{"formula": "F at the Σ13 (431)[-111] symmetric tilt grain boundary in bcc Mo", "case": "most stable site, one solute atom per 1.01 nm²", "xc": "r²SCAN", "shortest F-Mo distance from the solute [Å]": 2.14, "Bader charge of the F solute [e]": -0.82, "Voronoi volume of the F solute [Å³]": 12.7}